Crystal	Symmetry	System	Functional	Remark	Result
reaction Rh(C2H4)2(Cp)* + O* → Rh(cyclo[CCHCHCHCH])(C2H4)2* + OH* on Rh(111) precovered with 5.1 O per nm²	-	surface cell area 1.57 nm²	optB88-vdW//rev-vdW-DF2	the same calculation in rev-vdW-DF2 missed its lab check on clean surfaces' barriers	activation energy Ea (reference: reactants adsorbed separately) 1.05 eV
alpha-quartz silicon dioxide	-	gold in an interstitial position, M_tot = 0 μ_B at q = +1, M_tot = 1 μ_B at q = 0	HSE	one charge is never the lowest (negative U); such barriers missed their lab check, and real ones can be far lower	Marcus activation energy for electron capture by the defect in charge state +1 0.09 eV; Marcus activation energy for hole capture by the defect in charge state 0 1.48 eV
gaseous ReO(NMe2)⁺	-	cation of: (dimethylamido)oxorhenium	ωB97M-V//ωB97X-D3(BJ)	-	ground-state multiplicity 4
gaseous PtO2	-	name: platinum dioxide	ωB97M-V//ωB97X-D3(BJ)	unsure, as CCSD(T) disagrees; the double hybrid and the other functionals disagree; spin-contaminated	adiabatic IE 11.31 eV
Ga on In's site with added H near the interface of amorphous HfO2 on amorphous In2O3	-	3.1 Å into the amorphous In2O3 from interface 1	r²SCAN	one site in one model; the glass itself may hold the carrier; the same calculation in HSE06 missed its lab check	(+3/+1) charge transition level above the VBM of amorphous In2O3 0.59 eV
chd adsorbed on Mo/N-terminated β-Mo2N(001)	-	chd: 1,3-cyclohexadiene	detailed balance with unit sticking on RPBE//rev-vdW-DF2	the same calculation in rev-vdW-DF2 missed its lab check on binding energies	log10 k_des (s⁻¹) at 200 °C 7.3; log10 k_des (s⁻¹) at 300 °C 9.2; log10 k_des (s⁻¹) at 400 °C 10.6
molybdenum monophosphide	P-6m2, hexagonal	freestanding 0.83-nm-diameter nanowire oriented along the [2-1-10] direction, 12 atoms/cell, cell formula Mo6P6	PBEsol on rescaled r2SCAN geometries	not checked against measurements	formation energy per atom relative to the parent bulk crystal at 0 K 1.126 eV atom⁻¹; (E − E_bulk)/A at 0 K (A the nominal surface area) 2.62 J/m²
gaseous Hf(nBu)Cl3	-	-	PBE0-D3(BJ)	-	permanent electric dipole moment 1.59 D; E_HOMO -7.84 eV; calculated frontier orbital energy gap 6.19 eV; ZPVE 325.4 kJ mol⁻¹; S°_298 482 J/(mol K); harmonic frequency of the strongest IR band 393 cm^-1